Computed values

We ran r2SCAN+rVV10 on platinum disulfide monolayer/lead(111) and found that its work of separation without relaxation is 0.560 J m⁻², its interfacial separation d<sub>int</sub> is 2.82 Å, its contact work function is 3.93 eV and its vacuum-level shift ΔE<sub>vac</sub> upon sheet adsorption is 1.12 eV.
We ran r2SCAN+rVV10 on tetragonal tantalum arsenide (001)/hexagonal gallium nitride (11-20) and found that its smallest cross-interface atomic separation is 2.18 Å and its interface dipole Δ is 0.250 eV.
When zinc selenide (110) with an aluminum overlayer is calculated with r2SCAN with HSE06 band edges (remark: this method failed a lab check: a barrier's change between two contacts on one III–V crystal; this method failed a lab check: a barrier's change between two nitrides or other such compounds on Si or Ge), the barrier height Φ<sub>Bn</sub> is 0.428 eV and the barrier height Φ<sub>Bp</sub> is 1.86 eV. Experiment gives Al on ZnSe a Schottky barrier for electrons of 0.74 eV (300 K, n-type) and a Schottky barrier for holes of 1.94 eV (interface Fermi level above valence band maximum).
We ran r2SCAN+rVV10 on tetragonal zirconium trialuminide (001)/NaCl-type lithium hydride (100) (remark: this method failed a lab check: work of separation) and found that its work of separation is 1.27 J m⁻².
We ran r2SCAN+rVV10 on hexagonal zinc(0001)/NaCl-type mercury polonide (100) and found that its work of separation is 0.793 J m⁻², its smallest cross-interface atomic separation is 3.02 Å and its interfacial contact potential is -0.896 eV.
We ran r2SCAN+rVV10 on bct indium(101)/rhombohedral Ag<sub>3</sub>AsSe<sub>3</sub>(11-20) (remark: this method failed a lab check: work of separation) and found that its work of separation is 0.781 J m⁻².
We ran r2SCAN+rVV10 on P63mc GaN(0001)B on F-43m BP(111)A, fit 2 and found that its work of separation is 4.66 J m⁻², its smallest cross-interface atomic separation is 1.59 Å and its interface dipole Δ is -1.49 eV.
When cubic xenon(111)/hexagonal cadmium selenide (0001)A is calculated with r2SCAN+rVV10, the work of separation is 0.200 J m⁻², the smallest cross-interface atomic separation is 4.17 Å and the interface dipole Δ is -0.204 eV.
When pyrite-type zinc disulfide (partner: Ag(001)) is calculated with DFT (r2SCAN), the r2SCAN work of adhesion to Ag(001) is 0.41 J m⁻².
We ran DFT (r2SCAN) on Tc<sub>2</sub>LuSiC (Immm, no. 71) and found that its rigidity modulus is 71 GPa and its modulus of elasticity in tension is 189 GPa.
When R-3c GaF3(11-20) on P42/mnm GeO2(100) is calculated with r2SCAN+rVV10 with HSE06 band edges, the valence band offset of GaF<sub>3</sub> with respect to GeO<sub>2</sub> is -2.91 eV and the conduction band offset of GaF<sub>3</sub> with respect to GeO<sub>2</sub> is 1.10 eV.
When monoclinic Pt<sub>6</sub>Si<sub>5</sub>(001)/trigonal magnesium chloride (0001) is calculated with r2SCAN+rVV10 (remark: this method failed a lab check: work of separation), the work of separation is 0.302 J m⁻².